DFT results

crystal	space group	case	theory	remark	result
cubic RuAl	Pm$\bar{3}$m	under [100] uniaxial tensile stress	DFT (r2SCAN)	-	d(Ru–Ru) (most elongated Ru–Ru bond, tensile strain ε = 0%) 2.981 angstrom; d(Ru–Ru) (most elongated Ru–Ru bond, tensile strain ε = 1%) 3.011 angstrom; d(Ru–Ru) (most elongated Ru–Ru bond, tensile strain ε = 2.5%) 3.055 angstrom; d(Ru–Ru) (most elongated Ru–Ru bond, tensile strain ε = 5%) 3.130 angstrom; d(Ru–Ru) (most elongated Ru–Ru bond, tensile strain ε = 7.5%) 3.205 angstrom; d(Ru–Ru) (most elongated Ru–Ru bond, tensile strain ε = 10%) 3.279 angstrom
fragmentation of adsorbed Ti(CH<sub>2</sub>)(CH<sub>3</sub>) into Ti(CH<sub>3</sub>) and CH<sub>2</sub> adspecies on Al-terminated Al<sub>3</sub>Ti(110)	-	-	r²SCAN+rVV10//rev-vdW-DF2	the same calculation in rev-vdW-DF2 missed its lab check; may include the slab's own magnetism; the saddle has no imaginary mode on a rigid slab	forward activation barrier from the adsorbed reactant 1.18 eV
sublimation Al2(C8H15N2)2(Et)4(s) → Al2(C8H15N2)2(Et)4(g) (C8H15N2 has SMILES CCC(C)N=C1CCC[N-]1)	-	molecular crystal, space group P21/c, Z = 2 in the primitive cell	r²SCAN-D4//rev-vdW-DF2	the same calculation in rev-vdW-DF2 missed its lab check on differences between like compounds	electronic sublimation energy (no vibrational corrections) 142.9 kJ/mol; enthalpy of sublimation at 298 K, estimated as the static sublimation energy minus 2RT 138.0 kJ/mol; van der Waals (D4) contribution to the static-lattice sublimation energy 100.6 kJ/mol
a-TiO$_2$ slab with 4.1 surface OH per nm²	-	H2 adsorbed on a full inhibitor layer of (dimethylamino)trimethylsilane (bound by SiMe3(NMe2) + H* → SiC3H9* + C2H7N; 3.4 per nm²), 1.46 nm² surface unit cell	transition-state theory on ωB97M-V//r²SCAN+rVV10	r2SCAN+rVV10 missed its lab check on layers' densities and losses; one patch of a glass that a learned potential made	log10 of the rate constant for non-dissociative desorption in s⁻¹ at 150 °C 12.9; log10 of the rate constant for non-dissociative desorption in s⁻¹ at 350 °C 13.1; log10 of the rate constant for non-dissociative desorption in s⁻¹ at 450 °C 13.1
gaseous VH4⁺	-	triplet, rearranged, cation of: vanadium tetrahydride	ωB97X-D3(BJ)	-	charge on the V atom from Hirshfeld population analysis (HPA) 0.80 e; Hirshfeld charge per H atom 0.05 e; Hirshfeld spin population on the V atom 1.99; Hirshfeld spin on each H 0.00
cubic Cu	Fm$\bar{3}$m	free-standing (100) slab, 1.07 nm thick,, 6 atomic layers thick, top surface covered by an ordered hydrogen overlayer at 7.8 atoms nm⁻²	RPBE on rescaled r²SCAN geometries	not checked against measurements	adsorption energy per H atom relative to ½ H$_2$ (negative = bound, no ZPE) 0.07 eV
4H-SiC	P63mc	S on Si's site, on the quasi-cubic site of Si, net spin 0 μB at charge +2 and 1 μB at charge +1	DFT (r2SCAN)	the same atoms are lower as another defect; such values missed their lab check	Franck–Condon shift d$_{FC}$ in charge state +2, from the geometry of charge state +1 1.15 eV; Huang–Rhys factor in charge state +2, starting from the geometry of charge state +1 16; effective phonon frequency ħΩ for charge state +2 in the +2/+1 configuration coordinate diagram 70 meV; effective phonon frequency ħΩ for charge state +1 in the +2/+1 configuration coordinate diagram 47 meV
hydroxyl-covered monoclinic HfO$_2$($\bar{1}$11) with OH densities of 2.3 nm⁻² (terminal) and 2.3 nm⁻² (bridging)	-	O atom (in C6H15O3Si; bonded to C and Si, and to Hf of the surface; one of 2 alike) of the adsorbed product of the step O-H* + Si(OEt)4 → O-Si(OEt)3* + EtOH, adsorbate coverage of 0.76 per nm²	r²SCAN ΔSCF on r²SCAN+rVV10 geometries	its lab check passed, but had no case like this; the product may have lower forms	O 1s BE (vs. E$_{vac}$ of the adsorbate-free surface, one-point calibration to experiment) 537.22 eV; O 1s CLS relative to the substrate component 2.01 eV; O 1s initial-state shift vs. the substrate line 1.03 eV; final-state (screening) contribution to the O 1s binding energy shift from the substrate line 0.98 eV